| compound | symmetry | method | result |
|---|---|---|---|
| SrGaSnH | P3m1 | r²SCAN | formation energy -0.56 eV/atom |
| AgAlTe2 | I-42d, tetragonal | r²SCAN+rVV10 | density 5.35 g/cm³; energy above competing phases -32 meV/atom; cohesive energy 3.38 eV/atom |
| BaLuSnSe | Cmcm | r²SCAN | computed band gap 0.00 eV |
| SiC: 4H-SiC with 2 Al and 3 C added, and 2 Si removed, in charge state −1, structure fce073 | - | PBEsol | energy from the start -6.40 eV |